Computed values

Compound	Case	Theory	Length of the newly formed Cl-Ca bond in the product [Å]
(111) facet of CaF₂	ligand transfer F* + TiCl4 → Cl* + TiFCl3, which hands Cl to a top Ca atom (originally bonded to 7 F), 1.52 nm² surface cell	r2SCAN+rVV10	2.81